Calculations on a 2D sheet of ZrTe₂I₂ with r²SCAN yield an E_vac − E_CBM of 4.30 eV.
Calculations on a 2D sheet of ordered GeS₀.₅Se₀.₅ (+0.5% equibiaxial in-plane strain) with HSE yield an E_vac − E_CBM of 3.07 eV.
Calculations on a 2D sheet of germanium(II) sulfide (GeS) (lattice fixed to that of GeSe) with GGA-PBE yield an E_vac − E_CBM of 3.53 eV.
With revPBE, we obtain for a sheet of BiSb3Te6 an E_vac − E_CBM of 4.07 eV.
With HSE06@PBE, we obtain for a 2D sheet of GeSb₂S₄ (remark: doubtful) an E_vac − E_CBM of 5.56 eV.
Calculations on a 2D sheet of Hf₂PtSnS₈ with HSE yield an E_vac − E_CBM of 5.05 eV.
Calculations on a sheet of CdTeMoO6 with r²SCAN yield an E_vac − E_CBM of 4.74 eV.
Calculations on a 2D sheet of aluminium monosulfide (AlS) with GGA-PBEsol yield an E_vac − E_CBM of 4.16 eV.
With HSE06@PBE, we obtain for a 2D sheet of boron nitride (BN) an E_vac − E_CBM of 0.98 eV.
Calculations on a 2D sheet of Hf₃S₄Se₂ with GGA-PBEsol yield an E_vac − E_CBM of 5.11 eV.
With revPBE, we obtain for a 2D sheet of thallium gallium ditelluride (TlGaTe₂) (uniaxial strain εyy = +1.5%, y in-plane and ⊥ shortest lattice vector) (remark: doubtful) an E_vac − E_CBM of 3.95 eV.
With HSE, we obtain for a 2D sheet of GeNBr an E_vac − E_CBM of 4.64 eV.
With GGA-PBEsol, we obtain for a 2D sheet of ZrTiSn₂Se₈ (lattice fixed to that of ZrTiSn₂S₈) an E_vac − E_CBM of 5.14 eV.
With revPBE, we obtain for a 2D sheet of divanadium pentoxide (V₂O₅) (+0.75% equibiaxial in-plane strain) an E_vac − E_CBM of 6.87 eV.
With GGA-PBEsol, we obtain for a 2D sheet of germanium(II) selenide (GeSe) (+1% equibiaxial in-plane strain) an E_vac − E_CBM of 3.49 eV.
With HSE, we obtain for a 2D sheet of MoSSe (remark: doubtful) an E_vac − E_CBM of 4.18 eV.